According to DFT-r2SCAN, a substitutional S impurity at the N site (SN) in Al<sub>2</sub>Ta<sub>4</sub>CN (P-3m1) (1 in 4) has a substitution energy of 2.94 eV.

At the DFT-r2SCAN level, a substitutional Cu impurity at the Ta site (CuTa) in anti-CdI2-type ditantalum carbide (1 in 18) shows a substitution energy of 3.31 eV.

At the DFT-r2SCAN level, a substitutional Y impurity at the Np site (YNp) in In<sub>3</sub>Np (Pm-3m) (1 in 8) (remark: doubtful) shows a substitution energy of -2.35 eV.

At the BEEF-vdW level, a substitutional C impurity at the N site (CN) (site 1 of 5) in TiHf<sub>3</sub>N<sub>4</sub> (C2/m) (1 in 24) (remark: doubtful: it includes the strain energy of another functional's geometry) shows a substitution energy of 1.13 eV.

According to vdW-DF-cx, a substitutional Ir impurity at the Co site (IrCo) in CoRu<sub>10</sub>Mo (R-3) (1 in 4) (remark: doubtful: it includes the strain energy of another functional's geometry) has a substitution energy of -0.47 eV.

According to PET-OMat-S (machine-learned potential), Fe substituting for Al in YIrAl4Si2 (P4/mmm) (1 in 16) has a substitution energy of 0.48 eV.

At the HSE06+D3(BJ) level, a substitutional Sc impurity at the Ti site (ScTi) in TiZrTe<sub>4</sub> (P2/m) (1 in 4) (remark: doubtful: it includes the strain energy of another functional's geometry) shows a substitution energy of -1.21 eV.

According to OFR2, a substitutional Pt impurity at the Pd site (PtPd) in Zn<sub>2</sub>PdBa (Cmcm) (1 in 8) (remark: doubtful: it includes the strain energy of another functional's geometry) has a substitution energy of -0.45 eV.

According to DFT-PBEsol, a substitutional As impurity at the Ge site (AsGe) (4-fold site) in Ga<sub>4</sub>AgSr<sub>2</sub>Ge<sub>3</sub> (C222) (1 in 9) has a substitution energy of -0.01 eV.

At the revTPSS level, a substitutional In impurity at the Sn site (InSn) (next to 1 Ge and 3 Sn) in Sn<sub>5</sub>Ge<sub>7</sub> (P3) (1 in 15) (remark: doubtful: it includes the strain energy of another functional's geometry) shows a substitution energy of 0.40 eV.

At the PET-OMAD-S (machine-learned potential) level, a substitutional Cl impurity at the Br site (ClBr) (4-fold site) in SnTlBr<sub>3</sub> (Cmcm) (1 in 18) shows a substitution energy of -0.21 eV.

At the HSE06+D3(BJ) level, a substitutional Bi impurity at the Sn site (BiSn) (next to 3 S and 3 Se) in Sn<sub>2</sub>ZrS<sub>2</sub>Se<sub>4</sub> (P3m1) (1 in 8) (remark: doubtful: it includes the strain energy of another functional's geometry) shows a substitution energy of 1.40 eV.

According to DFT (LDA), a substitutional Pb impurity at the Na site (PbNa) in Na<sub>2</sub>RbCsS<sub>2</sub> (P4mm) (1 in 8) (remark: doubtful: it includes the strain energy of another functional's geometry) has a substitution energy of 2.91 eV.

According to MS-PBEl, a substitutional In impurity at the Pd site (InPd) (site 3 of 3) in GaPd<sub>4</sub>La<sub>2</sub>As<sub>3</sub> (C222) (1 in 12) (remark: doubtful: it includes the strain energy of another functional's geometry) has a substitution energy of 1.72 eV.

According to rev-vdW-DF2, Cu substituting for Ag (4-fold site) in Ba2PdAg3Sb4 (P-4m2) (1 in 12) (remark: doubtful: it includes the strain energy of another functional's geometry) has a substitution energy of 0.05 eV.

At the PET-MAD-S 1.6 (machine-learned potential) level, Si substituting for C (site 1 of 2) in Hf4NbC2N3 (Cm) (1 in 6) shows a substitution energy of 3.72 eV.

At the r2SCAN+SOC level, a substitutional In impurity at the Ga site (InGa) (13-fold site) in Ga<sub>4</sub>Pd<sub>2</sub>PtBa (R-3m) (1 in 16) shows a substitution energy of 0.18 eV.

At the DFT (LDA) level, Zr substituting for Ta in HfTaC2 (R-3m) (1 in 7) (remark: doubtful: it includes the strain energy of another functional's geometry) shows a substitution energy of -0.36 eV.

At the DFT-PBEsol level, N substituting for C in Mn3GeC (I4/mcm) (1 in 8) (remark: doubtful) shows a substitution energy of -1.02 eV.

At the DFT-r2SCAN level, Zr substituting for Ti in HfTi2B4 (Immm) (1 in 10) shows a substitution energy of 0.63 eV.

At the PET-OMAD-S (machine-learned potential) level, a substitutional Y impurity at the Hf site (YHf) (site 3 of 3) in TiHf<sub>5</sub>C<sub>6</sub> (P4/mmm) (1 in 20) shows a substitution energy of 2.44 eV.

According to vdW-DF-cx, a substitutional S impurity at the P site (SP) in Ga<sub>4</sub>NP<sub>2</sub>As (P-4m2) (1 in 8) (remark: doubtful: it includes the strain energy of another functional's geometry) has a substitution energy of -0.52 eV.

According to DFT-HSE06, Bi substituting for Se (site 1 of 2) in Cu3PS2Se2 (Pmn21) (1 in 8) (remark: doubtful: it includes the strain energy of another functional's geometry) has a substitution energy of 1.96 eV.

According to r2SCAN+D3(BJ), Nb substituting for Al in AgAlO2 (P63/mmc) (1 in 8) has a substitution energy of 3.56 eV.

At the PET-MAD-S 1.6 (machine-learned potential) level, Cd substituting for Mg in Ca2MgZn3 (P63/mmc) (1 in 6) shows a substitution energy of -0.40 eV.

At the DFT-HSE06 level, a substitutional Se impurity at the O site (SeO) in B4 zinc monoxide (1 in 24) shows a substitution energy of 2.66 eV.

At the DFT-PBEsol level, a substitutional Re impurity at the Mn site (ReMn) (next to 2 Co, 4 Fe and 6 Mn) in CoFeMn<sub>2</sub> (Pmm2) (1 in 16) shows a substitution energy of 0.30 eV.

According to DFT-PBEsol, a substitutional Sn impurity at the Ti site (SnTi) in TiS<sub>2</sub> (titanium disulphide) (I4<sub>1</sub>/amd) (1 in 8) has a substitution energy of 3.37 eV.

According to BEEF-vdW, a substitutional Cd impurity at the Ti site (CdTi) (next to 10 Pd and 4 Ti) in Pd<sub>5</sub>Ti<sub>3</sub> (P4/mmm) (1 in 12) (remark: doubtful: it includes the strain energy of another functional's geometry) has a substitution energy of 1.19 eV.

According to AM05, a substitutional As impurity at the S site (AsS) (next to 1 Ag, 2 Y and 1 Zr) in ZrAgYS<sub>4</sub> (Imma) (1 in 16) (remark: doubtful: it includes the strain energy of another functional's geometry) has a substitution energy of 2.90 eV.

At the PET-OMAD-S (machine-learned potential) level, a substitutional Cu impurity at the Ge site (CuGe) in GeSb<sub>4</sub>S<sub>7</sub> (P-3m1) (1 in 4) (remark: doubtful: it includes the strain energy of another functional's geometry) shows a substitution energy of 0.35 eV.

According to DFT-HSE06, Zn substituting for In (site 1 of 2) in RbAcIn2Br6 (R3) (1 in 6) (remark: doubtful: it includes the strain energy of another functional's geometry) has a substitution energy of 1.45 eV.